compound; space group; method; ΔHf [eV atom⁻¹]
WCo4Al; F-43m; DFT (PBEsol); -0.09
TaScS4; P2/m, #10; r²SCAN+D3(BJ)+SOC; -1.61